First-principles data

Task: estimate the HSE06 ΔSCF on r2SCAN+rVV10 geometries result for a Hf atom (bonded to 4 Br, and to 2 O of the surface) of intact adsorbed HfBr4 on amorphous SiO2 with 4.1 OH groups/nm² (surface concentration Γ = 0.69 nm⁻²) (remark: its lab check passed, but had no case like this; one small patch, and a learned potential made the glass; the surface is metastable, as it has a lower form; its calibration, in a metal, may not carry over; less sure for a transition metal in a compound).
Answer: Hf 4f7/2 XPS binding energy referred to the vacuum level of the surface before adsorption and calibrated to a single measured peak 22.92 eV

Q: What does HSE06 on r2SCAN geometries give for an ordered alloy with As on 1 of 32 Si sites in Si in Fd-3m (neutral Si31As cell of symmetry I-43m, in tension along [111], other stresses relaxed) (remark: on a coarse k-mesh that may miss the band edges)?
A: The HOMO–LUMO gap at the maximum r2SCAN stress (zero if the dopant introduces carriers) is 0.00 eV.

Task: estimate the r2SCAN on r2SCAN+rVV10 geometries result for a surface Mg atom (bonded to 5 O, and to Cl of the adsorbate; level with the adsorbate-free surface's top heavy atom; one of 4 alike) beside intact adsorbed HfCl4 on bare MgO(100) surface (surface concentration Γ = 0.71 nm⁻²) (remark: a bond of the surface opens).
Answer: Bader effective charge of magnesium in the ground state 1.68 e and final-state partial charge on Mg from Bader analysis, including the charge of the core hole 2.26 e

Task: estimate the r2SCAN result for an In atom (neighbours O at 2.06, 2.08, 2.19 and 2.26 Å; H at 1.81 Å; nearest metal Zn at 2.85 Å; 1.81 Å from the defect) at an O vacancy holding two H (charge +1; as two H on metals; the missing O was bonded to 1 In and 3 Zn; nearest metals Zn at 1.8 Å, Zn at 2.1 Å, In at 2.1 Å, Zn at 2.6 Å and Zn at 3.5 Å) in a-InGaZnO (In:Ga:Zn = 1:1:2) (remark: a learned potential made the glass; this method's Ga and In couplings were 30 to 70% too small in two measured radicals; the isotropic part lacks core polarization; this form is never the stable one in HSE06).
Answer: A_iso(¹¹⁵In) 277 MHz, principal value of A(¹¹⁵In) with the smallest magnitude 247 MHz, second-strongest principal hyperfine coupling to the indium-115 nucleus 253 MHz and principal ¹¹⁵In hyperfine coupling constant of greatest magnitude 333 MHz

Q: What does HSE06 (partly with r2SCAN force constants) + T-matrix and Boltzmann transport give for substitutional Se in diamond (C) (1e20 neutral defects per cm³ at 300 K, in the relaxation time approximation) (remark: the same calculation in r2SCAN missed its lab check; from a small supercell, whose images affect the defect strongly; rough, as an atom is too loosely held to be harmonic; rough, as it relaxed to another structure than r2SCAN's; that move may be an artifact of one k-point; rough, as its distortion may be an artifact of one k-point)?
A: The cut-off frequency below which phonon modes account for 50% of the lattice heat conduction is 16 THz and the phonon mean free path at 50% cumulative thermal conductivity is 54 nm.

Task: estimate the RPBE//rev-vdW-DF2 result for the loss of one H atom from adsorbed CH3C(C)CH to the Ru(10-15) surface, leaving CH3C(C)C* and H* (remark: not checked against measurements).
Answer: ΔE of reaction with adsorbates at infinite separation 0.37 eV

Task: estimate the CCSD(T)//PBE0-D3(BJ) result for the gas-phase reaction SbH2(iPr) → SbH + C3H8 (remark: not checked against measurements).
Answer: reaction enthalpy at 298 K 63.3 kJ mol⁻¹

Q: What does r2SCAN+rVV10 give for one Y atom on free-standing monolayer 1H-MoSe2 with one Se vacancy in the upper face (remark: this method missed its lab check)?
A: The binding strength at the deepest site, measured from the isolated atom (positive if bound) is 5.86 eV, the penetration transition-state energy vs. free atom is -0.88 eV, the energy change on moving one Y atom from the bulk to its most stable site is -1.52 eV, the ETS for penetration vs. bulk Y is 3.45 eV, the relative energy of the deepest site (zero: adatom on pristine sheet) is -3.70 eV and the energy change from an adatom on the pristine sheet to the transition state for crossing the sheet is 1.28 eV.

Q: What does PBE0-D3(BJ)/SMD//B3LYP-D4 give for the aqueous cleavage of the Si-H bond of SiH(SiH3)2-H (a cluster model of silicon) by F⁻ with NH4⁺ (associative mechanism, 3 additional explicit waters, preformed etchant complex at 1 mol/L) (remark: this method missed its lab check; the change with temperature is unreliable)?
A: The base-10 logarithm of the per-bond Eyring rate in s⁻¹ at 80 °C and a pre-associated etchant concentration of 1 mol L⁻¹ is -2.7.

Q: What does harmonic transition-state theory on rev-vdW-DF2 give for the reaction Al(CH3CH(CH2)CH3)* → Al* + CH3CH(CH2)CH3* on Al/Sc-terminated Al3Sc(111) precovered with 13.8 Al per nm² (1.16 nm² cell) (remark: this method missed its lab check on clean surfaces' barriers)?
A: The log10 k_fwd (s⁻¹) at 200 °C is 3.9, the log10 k_fwd (s⁻¹) at 300 °C is 5.4, the log10 k_fwd (s⁻¹) at 400 °C is 6.5 and the log10 of the reverse rate coefficient in s⁻¹ per surface site at 300 °C, for unit coverages of the reacting species is 8.8.

Task: estimate the HSE06 result for S on W's site in free-standing monolayer WS2 (2H) under 2% biaxial tension (remark: not checked against measurements).
Answer: formation energy when neutral (from α-S and bcc W) 6.35 eV, zero-charge formation energy in W-rich growth conditions 7.70 eV and zero-charge formation energy in S-rich growth conditions 3.65 eV

Task: estimate the LAK on r2SCAN geometries result for an O atom (bonded to 3 In and 1 Zn; 2.36 Å from the defect) at interstitial H (charge -1; as a hydroxyl; nearest metals Ga at 2.4 Å, In at 2.5 Å, Zn at 2.6 Å, In at 2.7 Å and Zn at 2.7 Å) in a-InGaZnO4 cooled at a rate of 270 × 10¹² K/s (remark: such values missed their lab check; a learned potential made the glass; it may ionize in a larger cell; metals trap two of the electrons, and in HSE06 such forms are almost never as stable as charge +1; includes a lasting rearrangement of the glass).
Answer: C_Q(¹⁷O) 1.45 MHz

Task: estimate the LC-ωPBE-D3(BJ)/SMD//B3LYP-D4 result for the cleavage of the Si–Si bond in the Si cluster model Si(SiH3)(OH)2-SiH3 by HCl in water (direct mechanism with no adduct intermediate, 3 additional explicit waters, preformed etchant complex at 1 mol/L) (remark: this method missed its lab check).
Answer: G_rel of the reactant complex (RC) at 25 °C, with the infinitely separated reactants set to zero 9.1 kJ mol⁻¹, activation free energy with respect to the isolated reactants at 25 °C (Si–Si scission with Si–Cl formation and 3 H transfers) 119.4 kJ mol⁻¹ and Gibbs free energy of the product complex relative to the separated reactants at 25 °C -69.3 kJ mol⁻¹

Task: estimate the PBEsol ΔSCF on HSE06 geometries result for an O atom (bonded to 2 Si at 1.61 Å with an angle of 131°; 2.9 Å into the amorphous SiO2 from the SiO2/HfO2 interface nearest the channel's lower face) in a stack of HfO2/SiO2 on Si(001) (model 2) (remark: atoms' shifts narrowly missed their lab check; one small model of the interface).
Answer: ΔEB(O 1s) relative to the average inside the amorphous SiO2 on the upper channel face -0.53 eV, O 1s core-level shift in the initial-state approximation, relative to the average for atoms inside the amorphous SiO2 covering the top face of the channel -0.72 eV and core-hole relaxation part of the O 1s chemical shift with respect to the interior average of the amorphous SiO2 on the channel's upper surface 0.19 eV

Task: estimate the HSE06 on r2SCAN geometries result for an O atom (bonded to 2 In and 2 Ga; 3.08 Å from the defect) at an O vacancy (charge +2; the missing O was bonded to 2 In and 1 Ga; nearest metals Ga at 2.5 Å, In at 2.5 Å, In at 2.6 Å, Ga at 2.7 Å and In at 3.4 Å) in amorphous In-Ga oxide (In:Ga = 1:1) (remark: such values missed their lab check; a learned potential made the glass; the sign means little, as η is near 1).
Answer: C_Q(¹⁷O) 2.93 MHz

Q: What does ωB97M-V//ωB97X-D3(BJ) give for gaseous CuF(dmap) (name: (1-dimethylamino-2-propoxo)fluorocopper)?
A: The copper 3d content of the orbital containing the added electron in the relaxed negative ion is 59 %, the copper 4s content of the orbital containing the added electron in the relaxed negative ion is 16 %, the oxygen 2p content of the orbital containing the added electron in the relaxed negative ion is 8 %, the nitrogen 2p content of the orbital containing the added electron in the relaxed negative ion is 7 % and the r_rms of the extra electron's orbital in the relaxed anion is 1.5 angstrom.